the reaction Ru(PhEt)(chd)* + O* → Ru(chd)* + cyclo[C(CH2CH3)(O)CHCHCHCHCH]* on Ru(0001) precovered with 7.5 O per nm² (1.59 nm² cell, PhEt: ethylbenzene, chd: 1,3-cyclohexadiene) was studied in harmonic transition-state theory on optB88-vdW//rev-vdW-DF2 (remark: the same calculation in rev-vdW-DF2 missed its lab check on clean surfaces' barriers; only an estimate, as no saddle converged; may be too fast, as any rise to the separated fragments isn't counted), where its log10 of the forward rate constant in site⁻¹ s⁻¹ at 200 °C and unit coverages equals -5.8, its log10 of the forward rate constant in site⁻¹ s⁻¹ at 300 °C and unit coverages equals -2.5 and its log10 of the forward rate constant in site⁻¹ s⁻¹ at 400 °C and unit coverages equals -0.2.
Within r2SCAN-D4//ωB97X-D3(BJ), the gas-phase dissociative ionization e⁻ + SnH2I → SnH2 + I⁺ + 2 e⁻ (remark: not checked against measurements) is found to have a thermochemical onset at 0 K of 12.31 eV.
the gas-phase dissociation ZrCl4(NCMe) → ZrCl3(NCMe) + Cl (NCMe: acetonitrile) was studied in ωB97M-V//ωB97X-D3(BJ) (remark: not checked against measurements), where its bond cleavage energy at 0 K equals 4.63 eV.
Zr solute at the Σ9(221)[1-10] STGB in bcc Mo (solute concentration at the boundary of 1 atom/0.89 nm²) was studied in RPBE (remark: only its sign in r2SCAN was checked against measurements), where its Rice-Wang change in cleavage work per impurity atom (negative when embrittling), impurity at its minimum-energy site on either cleaved surface equals 0.24 eV.
Within r2SCAN+rVV10, SiMe3Cl adsorbed on Co(0001), with a full layer of H in fcc hollows (non-dissociative adsorption, θ = 1.19 nm⁻²) (remark: not checked against measurements) is found to have an energy of adsorption, negative when adsorption is favorable of -0.41 eV.
Within transition-state theory on ωB97M-V//r2SCAN+rVV10, the reaction N-H* + Hf(NMe2)4 → N-Hf(NMe2)3* + HNMe2 (Hf(NMe2)4 = tetrakis(dimethylamido)hafnium) at a full inhibitor layer of trichloro(propyl)silane (bound by Si(nPr)Cl3 + H* → SiC3H7Cl2* + HCl; 2.6 per nm²) on amorphous Si3N4 surface with 4.3 NH2 nm⁻² and 4.3 NH nm⁻² (at a gas pressure of 10 Pa, in a 1.16 nm² simulation cell) (remark: not checked against measurements; an unconfirmed saddle; its edge-sharing tetrahedra may be unusually reactive; one patch of a glass that a learned potential made; the separated products may be too high; the slab has a lower form; with estimated vibrations) is found to have a log10 of the site-normalised net rate (s⁻¹) at 150 °C, parallel reactions not considered of -26.0, a log10 of the site-normalised net rate (s⁻¹) at 250 °C, parallel reactions not considered of -22.3 and a log10 of the site-normalised net rate (s⁻¹) at 350 °C, parallel reactions not considered of -19.8.
Fe on Ga's site next to P on N's site in wurtzite GaN in P63mc (charge +1, C3v symmetry, local vibrational mode: the highest of 2, mainly a stretch of Fe-P, in a phonon gap) was studied in PBEsol at r2SCAN's lattice (remark: its lab check passed, but had no case like this), where its ω_harm equals 435 1/cm.
a vacancy of In in free-standing monolayer InSe was studied in dielectric-dependent range-separated hybrid r2SCAN (remark: the defect holds the carrier little better than the perfect sheet does; a lower state was found; such values missed their lab check), where its E(2+/+) - E_VBM equals -0.14 eV, its E_CBM - E(2+/+) equals 3.31 eV and its ε(+2/+1) vs. vacuum equals -7.08 eV.
A surface O atom (bonded to Zn and Ga, and to Ta of the adsorbate; 0.2 Å below the adsorbate-free surface's top heavy atom) beside reacted Ta(NMe2)5 (turned into C10H31N5Ta (with H from the slab, on Ga and O)) on amorphous InGaZnO4 with a surface OH density of 6.9 nm⁻² (adsorbed at a surface density of 0.86 × 10¹⁴ per cm²) was studied in r2SCAN+rVV10 (remark: one small patch, and a learned potential made the glass; the surface is metastable, as it has a lower form; other products may be lower), where its O-Zn bond distance equals 1.95 Å, its O-Ga bond distance equals 2.18 Å and its oxygen–tantalum bond distance to the adsorbate equals 1.98 Å.
Within harmonic transition-state theory on rev-vdW-DF2, CH3NH* → CH3N* + H* on the Mo/N-terminated β-Mo2N(001) surface (remark: this method missed its lab check on barriers) is found to have a 200 °C forward rate constant, log10(k/s⁻¹) of 2.5, a 300 °C forward rate constant, log10(k/s⁻¹) of 4.4, a 400 °C forward rate constant, log10(k/s⁻¹) of 5.7 and a log10 kb (s⁻¹ per site, unit coverages) at 300 °C of -0.3.
Ti_i in diamond cubic Si in Fd-3m (charge +2, spin 1, about C3v symmetry, nucleus: Si with 4 Si at 2.35 to 2.42 Å and 1 Ti at 2.81 Å, 2.81 Å from the atom with the most spin, mean of 3 alike) was studied in PBEsol on HSE06 geometries (remark: the isotropic part lacks core polarization), where its Si-29 contact hyperfine constant equals -1.86 MHz and its anisotropic ²⁹Si hyperfine constant b (A∥ = a + 2b) equals -4.78 MHz.
Within r2SCAN meta-GGA, β-ZrSi in Cmcm (remark: not checked against measurements) is found to have a λe-ph of 0.169, a λtr (∥ a) of 0.163, a λtr along the b axis of 0.171, a transport EPC constant λtr (c axis) of 0.169 and a logarithmically averaged phonon energy ħω_log of 25.3 meV.
Within r2SCAN+SOC, Ir2ZnB2 in I4/mmm (DFT-r2SCAN optimised crystal structure) is found to have a G/A (ballistic) across (001) of 0.0751 ×10¹⁵ S/m², a G/A (ballistic) across (100) of 0.200 ×10¹⁵ S/m², a G/A (ballistic) across (110) of 0.207 ×10¹⁵ S/m², a G/A (ballistic) across (101) of 0.195 ×10¹⁵ S/m² and a G/A (ballistic) across (111) of 0.205 ×10¹⁵ S/m².
the H interstitial near the Al2O3/4H-SiC(0001) interface (3.7 Å into the amorphous Al2O3 from interface 1, the Si face, (0001), of 4H-SiC against Al2O3, bonded to 1 O at charge +1, bonded to 2 Al at charge -1) was studied in r2SCAN meta-GGA (remark: one site in one model; its depth differs with its charge; the same calculation in HSE06 missed its lab check), where its effective electron correlation energy, U_eff, of the defect in charge state 0 equals -3.28 eV.
Within ωB97M-V//ωB97X-D3(BJ), the pre-reaction complex of the gas-phase addition MoOCl4 + N2H4 → Mo(NH2NH)(OH)Cl4 (in the singlet electronic state) (remark: not checked against measurements) is found to have an enthalpy minus the summed enthalpies of the isolated reactants, all at 298 K of -92.3 kJ/mol.
Within r2SCAN with a full core hole, an O atom (neighbours Ga at 1.84 Å (which has 4 O), Ga at 1.87 Å (4 O), In at 2.09 Å (5 O)) in amorphous In-Ga-Zn oxide (In:Ga:Zn = 1:3:6) (defect-free, quenched sample 2, 1 eV broadening, energy scale calibrated to ZnO's measured peak) (remark: not checked against measurements; a learned potential made the glass) is found to have an O K-edge σ_abs at peak 1 of 3 of 0.98 Mb, an O K-edge absorption cross section at the 2nd of 3 peaks of 1.26 Mb and an O K-edge absorption cross section at the 3rd of 3 peaks of 0.35 Mb.
An ordered alloy with P on 1 of 8 N sites in AlN in P63mc (wurtzite structure, neutral Al8N7P cell of symmetry P3m1, in shear on (10-10) along [-12-10], other stresses relaxed) was studied in r2SCAN meta-GGA, where its E_strain at shear strain γ = 21% equals 139.5 meV/atom.
Within r2SCAN on r2SCAN+rVV10 geometries, Zr-for-Hf substitution at the (100)-plane 180° ferroelectric domain wall in o-phase (Pca2_1) HfO2 (with the tetragonal pattern reversed and the polar layers in register, charge 0, defect at (0, 0, 0) of the non-polar parent's cell, one defect per 51 Å² of wall, wall moving with oxygen crossing the cation plane) (remark: not checked against measurements) is found to have a ΔE‡ of the domain-wall step through the defect, easier direction of 0.078 eV, an activation energy for the domain wall to step through the defect (harder direction) of 0.103 eV, an overall energy barrier for the domain wall to pass the defect, easier direction of 0.126 eV, an overall barrier to wall passage through the defect, higher-barrier direction of 0.131 eV and a total barrier to moving the same area of domain wall with no defect present of 0.090 eV.
a free pair of neutral zinc and bismuth atoms (lowest-lying state found, measured from the free-atom dissociation limit) was studied in scalar-relativistic LDA (remark: not checked against measurements), where its interaction potential at an internuclear distance of 0.35 Å equals 8651.7 eV, its interaction potential at an internuclear distance of 0.4 Å equals 5959.7 eV, its interaction potential at an internuclear distance of 0.45 Å equals 4220.8 eV, its interaction potential at an internuclear distance of 0.5 Å equals 3021.6 eV, its interaction potential at an internuclear distance of 0.6 Å equals 1596.2 eV and its interaction potential at an internuclear distance of 0.7 Å equals 903.3 eV.
A Zr atom (bonded to 2 Cl and 10 C) of gaseous dichlorobis(cyclopentadienyl)zirconium (ZrCp2Cl2) (molecule in vacuo) was studied in RPBE ΔSCF on r2SCAN+rVV10 geometries (remark: its lab check passed, but lacked some of these elements; its calibration, in a metal, may not carry over; less sure for a transition metal in a compound), where its Zr 3d5/2 BE (vs. E_vac, one-point calibration to experiment) equals 186.88 eV.
A vanadium dopant on a hafnium site in HfO2 in Pca21 was studied in r2SCAN with HSE06 band edges (remark: such peaks were too low in GaN; this method missed its lab check on levels), where its emission maximum assuming radiative electron capture by a center of charge 0 equals 2.07 eV.
the gas-phase reaction CH3CH(OH)CH2NCH2 → CH3C(CH2)OH + CH2NH was studied in RPBE//PBE0-D3(BJ) (remark: not checked against measurements), where its ΔHr(T = 298 K) equals 30.6 kJ/mol.
Within DFT-LDA, wurtzite GaN with Zn on 25% of the cation sites and Hf on 25% of the cation sites (stress-free, one quasi-random Ga24Zn12Hf12N48 cell, single domain) (remark: not checked against measurements) is found to have an elastic modulus C11 of 275 GPa, an elastic modulus C12 of 141 GPa, an elastic modulus C13 of 129 GPa, an elastic modulus C33 of 202 GPa and an elastic modulus C44 of 70 GPa.
A Cl atom (bonded to Si of the surface) of reacted TaCl5 (split into Cl3Ta (on Co and Si), Cl (on Si) and Cl (on Co and Si)) on clean Si-Co-Si trilayer-terminated CoSi2(111) (adsorbed at a surface density of 0.91 × 10¹⁴ per cm²) was studied in PBEsol ΔSCF on r2SCAN+rVV10 geometries (remark: its lab check passed, but had no case like this; other products may be lower), where its Fermi-referenced Cl 2p3/2 XPS binding energy calibrated to a single measured peak equals 198.43 eV.